DFT-r2SCAN gives an In atom (bonded to 6 O; 3.02 Å from the defect) at interstitial H (charge +1; as a hydroxyl; nearest metals Ga at 2.5 Å, Zn at 2.5 Å, Zn at 2.7 Å, Ga at 2.8 Å and Ga at 3.0 Å) in a-InGaZnO4 (remark: such values missed their lab check, which had only other elements; a learned potential made the glass; includes a lasting rearrangement of the glass) a quadrupole coupling C_Q of ¹¹⁵In of 201 MHz and a field-gradient asymmetry η of 0.73.